Computed values

| Compound | System | Method | Remark | Wave number (harmonic) [1/cm] | Harmonic frequency with H replaced by D [1/cm] |
|---|---|---|---|---|---|
| SiO2(101) (α-cristobalite, 4.9 single silanols/nm²) | band of the Si-O stretch of OH bonded to Al and Si (one mode per cell) at the reacting site after the step O-SiMe3* + AlMe3 → O-AlMe2* + SiMe4 (earlier: SiMe3(NMe2) binds at O-H and loses NMe2 as HNMe2), 1.6 nm² cell | r2SCAN+rVV10 | such values missed their lab check in r2SCAN+rVV10; the product may have lower forms; less sure, as it couples to atoms that were held | 829 | 806 |